crystal, symmetry, case, theory, remark, result
Si substituting for Ti at the Σ3 (112)[1-10] symmetric tilt grain boundary in rock-salt TiN, -, "solute at the most compressed Ti site of the GB, 1 atom per 0.88 nm²", r2SCAN meta-GGA, not checked against measurements, E_seg relative to a substitutional site in bulk TiN (negative if bound) -0.50 eV
bare (111)-oriented Rh, -, "band of the symmetric C-H stretch of CH3 bonded to Al (one mode per cell) at the reacting site before the step Cl* + AlMe2* → AlMe2Cl (earlier: AlMe2Cl monomer dissociates at its bond to Cl), computational cell 1.0 nm² in area", DFT (PBEsol), not checked against measurements, IR intensity per cell from the dynamic dipole normal to the surface 2.1 km/mol
A-lanthanum sesquioxide, -, "Zr–H complex (Zr_La–H_i), charge 0, on the O site with 4 La at 2.37 to 2.45 Å, atom: O with 1 Zr at 2.20 Å and 5 La at 2.62 to 3.24 Å, 2.2 Å from the defect", r2SCAN meta-GGA, -, ground-state Bader charge of O -1.42 e; defect-induced change in the Bader charge on oxygen 0.02 e
bare β-Si3N4(0001), -, "etch step *Si + *NH2 + HBr(g) → *Si-Br + NH3(g) (HBr turning NH2 into NH3; once the site has reacted with 2 HBr), 1.50 nm² cell", RPBE//r²SCAN+rVV10, "not checked against measurements; a ligand bridges two atoms, which the equation doesn't show; includes a rearrangement after desorption; the surface is metastable, as it has a lower form", desorption energy E_des of the volatile product 1.19 eV
intermetallic Pt2Al3, P-3m1, "N at a vacancy of Pt near Pt on Al's site, replacing a single Al atom at Wyckoff position 2d", DFT (PBEsol), not checked against measurements; a lower pair with a displaced host atom isn't counted, "ΔEf relative to the most stable N site (Pt-rich limit set by E_f = 0 for a native defect) 0.53 eV; ΔEf relative to the most stable N site (Al-rich limit set by E_f = 0 for a native defect) 3.74 eV; formation energy relative to the most stable N site, at the midpoint of the chemical potential range 1.86 eV"
intermediate of the gas-phase ligand exchange Ta((CH3)3CN)(N(CH3)2)3 + BH3 → TaH((CH3)3CN)(N(CH3)2)2 + BH2N(CH3)2, -, "total spin 0, having both the existing and the new bonds", ωB97X-D3(BJ), -, scissile Ta–N bond distance 2.19 Å; Mayer bond order of the Ta–N bond broken in the reaction 0.53; scissile B–H bond distance 1.26 Å; Mayer bond order of the B–H bond broken in the reaction 0.74; distance between the Ta and H atoms that become bonded in the reaction 2.15 Å; Mayer bond order of the Ta–H bond formed in the reaction 0.19
"HfO2 (amorphous, 6.7 surface OH per nm²)", -, "surface O atom (bonded to Hf, and to Si of the adsorbate; accepting an H bond from O; 1.0 Å below the adsorbate-free surface's top heavy atom) beside reacted SiI4 (split into I3Si (on O) and I (on Hf)), surface coverage 0.84 nm⁻²", r²SCAN+rVV10, "one small patch, and a learned potential made the glass; other products may be lower", O-Hf bond distance 2.14 Å; d(O–Si_ads) 1.61 Å; H-to-acceptor distance in the hydrogen bond received from oxygen 1.66 Å
IrSi, Pnma, "In migration by the vacancy mechanism, on Si's site, paired with a vacancy of Si, axes b < a < c", r2SCAN meta-GGA, -, QTAIM (Bader) net atomic charge of In at the saddle point 0.85 e; magnetic moment of In at the transition state 0 μ_B; saddle-point relaxation volume 6.6 Å³; minimum In-Ir distance at the transition state 2.62 Å; minimum In-Si distance at the transition state 2.78 Å
clean (100) surface of germanium with p(2×2) ordering of buckled dimers, -, "Mo atom (bonded to O and 4 Cl) of intact adsorbed MoOCl4, surface coverage 0.78 nm⁻²", HSE06 ΔSCF on r²SCAN+rVV10 geometries, "its lab check passed, but had no case like this; its calibration, in a metal, may not carry over; at best metastable, as a reacted form is lower; less sure, as electrons probably drifted into a level that the hole pulls down; less sure for a transition metal in a compound", "EB(Mo 3d5/2) (adsorbate-free surface E_vac = 0, calibrated to one experimental line) 235.51 eV"
Ti5Si3, P63/mcm, "Ir on Ti's site, the lowest of the inequivalent sites", r2SCAN meta-GGA, not checked against measurements, dissolution energy of Ir with elemental bulk Ir and Ti as reference states -0.04 eV
an O vacancy near the interface of SiO2 on the polar faces of 4H-SiC, -, "3.5 Å into the amorphous SiO2 from interface 1, the Si face, (0001), of 4H-SiC against SiO2, total charge 0, reaction: Si-Si + a free H atom → Si• + H-Si, or a bridge of H", LC-ωPBE, one path at one site in one model; the products have a lower arrangement; not checked against measurements, energy of the transition state relative to the final state 2.15 eV
gaseous TaCl4(OiPr), -, name: tetrachloro(isopropoxo)tantalum, G0W0@ωB97X-D3(BJ)//ωB97X-D3(BJ), not checked against measurements, "electron binding energy of occupied level 13, numbered downward from the highest with degenerate levels taken together 14.6 eV; electron binding energy of occupied level 14, numbered downward from the highest with degenerate levels taken together 15.9 eV; electron binding energy of occupied level 15, numbered downward from the highest with degenerate levels taken together 16.5 eV; electron binding energy of occupied level 16, numbered downward from the highest with degenerate levels taken together 17.7 eV; electron binding energy of occupied level 17, numbered downward from the highest with degenerate levels taken together 20.4 eV; electron binding energy of occupied level 18, numbered downward from the highest with degenerate levels taken together 23.4 eV"
bare (110)-oriented Mo, -, "band of the W-F stretch of F bonded to W (one mode per cell) at the reacting site after the step WF4* → WF3* + F* (earlier: WF6 dissociates at its bond to F, then the fragment gives F to the face), computational cell 1.1 nm² in area", r²SCAN+rVV10, the product may have lower forms, mean bond length ⟨r⟩ of the stretching bonds 1.897 Å; bond-parallel Cartesian force constant k∥ between the two bonded atoms 23.0 eV/Å²
a-WO3, -, "reaction W-O + H2O → W-OH + H-O of one molecule with one W-O bond, attack on W bonded to 6 O, cleaving one typical 1.94 Å bond to O that bridges 2 W at 121°", r²SCAN+rVV10, "a learned potential made the glass; its cells are open ones, with large voids; the highest of 2 saddles; rough, as the saddle's unstable mode wasn't resolved; a higher saddle may lie on the way", zero-point energy correction to the transition-state energy relative to the free gas and the empty glass 0.10 eV
alpha-quartz silicon(IV) oxide, P3221, "Hf–S complex (Hf_Si–S_O), charge +1, spin 1/2, about C1 symmetry, nucleus: O with 2 Si at 1.60 to 1.62 Å, 3.05 Å from the atom with the most spin, the higher in isotropic coupling's size of 2 such", r²SCAN on HSE06 geometries, in a test radical the isotropic part was over 25% off the all-electron value, ¹⁷O isotropic hyperfine coupling constant -2.94 MHz; anisotropic part b of the ¹⁷O hyperfine interaction (A∥ = a_iso + 2b) -2.76 MHz
amorphous oxide with a metal composition of In:Ga:Zn = 2:1:2, -, "Zn atom (bonded to 4 O; 3.96 Å from the defect) at an O vacancy with one H 3.5 Å away (charge -1; as H on metal; the missing O was bonded to 2 In and 1 Zn; the metals nearest to the vacant site are In at 1.6 Å, Zn at 1.7 Å, Zn at 1.8 Å, In at 3.6 Å and Zn at 4.0 Å)", LAK on r²SCAN geometries, "such values missed their lab check; a learned potential made the glass; metals trap two of the electrons, and in HSE06 such forms are almost never as stable as charge +1", ⁶⁷Zn quadrupole coupling C_Q (eQV_zz/h) 19.2 MHz
MoS2 (monolayer), -, "etch step O3(g) → O (on 1 S) + O2 (near the surface, with no covalent bond to it) (O3 breaking its O-O bond), periodic surface cell, 1.40 nm² in area", HSE06-D3(BJ)//r²SCAN+rVV10, not checked against measurements; a spin crossing wasn't calculated, energy of the TS referenced to the separated reactants 0.69 eV
a shorted capacitor of polar (Pca21) Hf0.5Zr0.5O2 (001) between Mo(110) electrodes, -, "8 cation planes thick, ordered alloy, bcc Mo strained to fit the film, abrupt single-domain model, polarization counted from cubic fluorite, with Ru in place of the metal of the electrode's first plane at its top interface, polarized toward the top interface, planes counted from the interface that the polarization points away from", r²SCAN+rVV10, not checked against measurements; an electrode reconstructed, PDOS of cation plane 7 at the Fermi level 0.0054 per eV per cation; PDOS of cation plane 8 at the Fermi level 0.12 per eV per cation
alpha-Al2O3, R-3c, "C on O's site next to F on O's site, charge 0, spin 1/2, about C1 symmetry, nucleus: O with 4 Al at 1.82 to 1.98 Å, 2.78 Å from the atom with the most spin", PBEsol on HSE06 geometries, -, ¹⁷O isotropic hyperfine coupling constant -22.6 MHz; anisotropic part b of the ¹⁷O hyperfine interaction (A∥ = a_iso + 2b) -5.67 MHz; electric quadrupole interaction constant eQV_zz/h of O-17 2.07 MHz; N↑ − N↓ in the atom's Voronoi cell 0.040 electrons
GaAs (gallium monoarsenide), F-43m, "(111) facet, top As atom on the As termination, 19.6 Å thick (1×1) slab with opposite Ga and As terminations, cut between layers 2.46 Å apart and relaxed", r2SCAN meta-GGA, may depend on the slab's thickness, outward relaxation relative to the bulk-terminated position -0.02 Å; displacement parallel to the surface from the ideal bulk site 0.00 Å; Bader charge -0.57 e; shortest arsenic-gallium distance 2.434 Å; magnetic moment on the atom 0.29 μ_B
transition state of the gas-phase addition Nb((CH3)3CN)(N(CH3)2)3 + Si2H6 → Nb(SiH3NC(CH3)3)(N(CH3)2)3(SiH3), -, singlet reaction channel, ωB97X-D3(BJ), -, interatomic distance of the Si–Si bond undergoing cleavage 2.56 Å; Mayer bond order of the breaking Si-Si bond 0.61; Nb-Si distance (forming bond) 2.75 Å; Mayer's bond order for the nascent niobium-silicon bond 0.53; Si-N distance (forming bond) 1.86 Å; Mayer's bond order for the nascent silicon-nitrogen bond 0.69
W(110) (clean surface), -, "ordered monolayer of the carboxylic acid C9H18O2 (R-COOH → RCOO* + ½ H2, R = octyl), packing density 4.72 molecules/nm², 1 per supercell", r²SCAN+rVV10 on rev-vdW-DF2 geometries, "this kind of calculation missed its lab check; such changes were mostly too negative; a carboxylate has bent over, and binds through its carbon too", change in work function after coating (Δφ) -1.29 eV
amorphous In-Ga-Zn oxide (In:Ga:Zn = 1:1:4), -, "Zn atom (bonded to 4 O; 3.40 Å from the defect) at interstitial H (charge -1; as a hydroxyl; nearest metals Ga at 2.5 Å, Zn at 2.6 Å, Zn at 2.6 Å, Zn at 2.9 Å and Ga at 2.9 Å)", r2SCAN meta-GGA, "such values missed their lab check; a learned potential made the glass; it may ionize in a larger cell; metals trap two of the electrons, and in HSE06 such forms are almost never as stable as charge +1", ⁶⁷Zn quadrupole coupling C_Q (eQV_zz/h) -13.5 MHz; electric field gradient asymmetry parameter 0.84
tetragonal rutile tin(IV) oxide, -, "C atom occupying an O lattice site, overall spin moment 0 μB when the defect charge is +6, 1 μB when it is +5", r2SCAN meta-GGA, it has rearranged away from the named sites; the same atoms are lower as another defect; one charge is never the lowest (negative U); an unsure charge correction, mass-weighted displacement ΔQ between charge states +6 and +5 3.08 amu^½ Å; maximum displacement of any atom between the q = +6 and q = +5 geometries 0.14 Å
reaction Al(Me-amd)I2* → Al(Me-amd)I* + I* on Al-terminated NiAl(100), -, "Me-amd: N,N'-dimethylacetamidinate", optB88-vdW//rev-vdW-DF2, this method puts whole depositions too far uphill; a bond is so stretched that an adsorbate may be little more than its pieces, reaction energy with each species adsorbed separately -0.29 eV
hydroxylated m-ZrO2(-111) with 4.5 bridging OH groups per nm², -, "reaction O-Zr(C5H5)(NMe2)2* → O-ZrH(C5H5)(NMe2)* + MeN=CH2 (β-hydride elimination; following O-H* + ZrCp(NMe2)3 → O-Zr(C5H5)(NMe2)2* + HNMe2; the grafted Zr is bonded to two O of the surface), slab model with a 1.33 nm² lateral cell", r²SCAN+rVV10, not checked against measurements; a lower path may exist; the saddle may be that of another motion, Ea 2.30 eV; activation energy of the reverse reaction starting from the adsorbed products 1.33 eV
gas-phase formation of Mo(HCOO)F4 and HF from MoF5 and HCOOH by protonolysis, -, -, ωB97M-V//ωB97X-D3(BJ), this method missed its lab check on activation energies; a lower saddle may exist, ΔH‡(298 K) relative to separated reactants on the doublet surface -12.4 kJ mol⁻¹
As dangling bond (backed by two Ga and one In) with Se in place of the As near the interface of Al2O3 on In0.5Ga0.5As(110), -, "0.6 Å beneath interface 1 in In0.5Ga0.5As, upper (110) In0.5Ga0.5As–Al2O3 interface", HSE06 hybrid DFT, one site in one model; shallow levels aren't counted, charge state with the lowest formation energy at every Fermi level in the In0.5Ga0.5As gap 0.00 e
otherwise clean GaN(10-10), -, "reaction N2H4(g) + C2H5* → N2H3* + C2H6(g) (exchange with a surface group; the molecule's H atom bonds to the surface group's C atom, and the rest of the molecule stays on the surface) at a surface Ga atom, a neighbouring N bears H, 1.32 nm² cell", ωB97M-V//r²SCAN+rVV10, not checked against measurements, ΔE_ads before reaction (negative if bound) -2.11 eV; energy of the separated products relative to the separated reactants -0.41 eV; reaction energy excluding product desorption (separated reactants to adsorbed products) -0.86 eV; energy of desorption of the gaseous product 0.45 eV
gaseous Ru(acac)(cod), -, "name: (acetylacetonato)(1,5-cyclooctadiene)ruthenium", binary-encounter-Bethe (BEB) theory on G0W0 levels//ωB97X-D3(BJ), not checked against measurements, maximum total electron-impact ionization cross section 46.2 Å²; incident electron energy at maximum ionization cross section 73 eV
interstitial H near the HfO2/Si(001) interface, -, "0.2 Å into the Si from interface 1, the upper (001) face of Si against HfO2, bonded to 1 O at charge +1, bonded to 2 Hf at charge -1", HSE06 hybrid DFT, one site in one model; its rebonding leaves an atom further out short of a bond; this method missed its lab check, "29Si isotropic hyperfine interaction at the main spin-bearing atom, charge state 0 -202.1 MHz"
"Cl adsorbed on clean In0.5Ga0.5As(110), coverage 5.5 nm⁻²", -, "periodic surface cell, 1.46 nm² in area", r²SCAN+rVV10, "a rebuilt layer, which a real surface needn't reach; from a provisional projection; the alloy is an ordered stand-in", "Cl–In ICOHP averaged over added Cl coordinated to 1 Ga and 1 In -3.26 eV; mean Cl–In BO from ICOBI for added Cl bound to 1 Ga and 1 In 0.48; mean Cl–Ga bond ICOHP for added Cl coordinated by 1 Ga and 1 In atoms -4.60 eV; avg. Cl–Ga ICOBI, added Cl coordinated by 1 Ga and 1 In atoms 0.62"